cubic BaZrO3 (Pm-3m)
functional: r2SCAN meta-GGA
calculated energy gap: 3.67 eV
measured: band gap 5.3 eV (cubic perovskite)

rock-salt AgCl (Fm-3m), in the unit cell of NaCl
functional: HSE06@PBE
calculated energy gap: 2.38 eV
measured: unstrained AgCl (Fm-3m): band gap 3.25 eV

Zr2SiN4 (Fd-3m)
functional: HSEsol
calculated energy gap: 0.00 eV

Ca2HfRuO6 (P4/mmm), in the unit cell of Sr2HfRuO6
functional: r2SCAN meta-GGA
calculated energy gap: 0.00 eV